## Ru$_2$Al$_3$ intermetallic [I4/mmm, no. 139], V_Ru–V_Al complex
DFT-r2SCAN results
remark: not checked against measurements; a lower path may exist; uses lower magnetic states in which it wasn't relaxed; the path runs obliquely to this direction
migration volume (along c): 4.3 Å³
Vineyard attempt frequency (along c): 0.54 THz